DFT results

crystal & functional & d$_{min}$(C–Al), adsorbate C to surface Al [Å] & d$_{min}$(O–Al), adsorbate O to surface Al [Å] & largest C-C bond length inside the adsorbate [Å] & longest carbon-oxygen bond length in the adsorbate [Å] \\
\hline
CH3C(O)CHC(CH2)O adsorbed on Al-terminated θ-CuAl2(001) & rev-vdW-DF2 & 2.07 & 1.82 & 1.51 & 1.54 \\